DFT results

1. Zr6SnBi2 [P-62m]: DFT (r2SCAN) volume 23.7 Å³/atom
2. Cu3Au-type PtNi₃: DFT (LDA) density of states within about 0.2 eV of the Fermi level 1.709 states/eV per atom, mean Fermi velocity 2.486 10⁵ m/s, spin polarisation near the Fermi level -57.94 %, largest spin moment on one atom 0.627 μB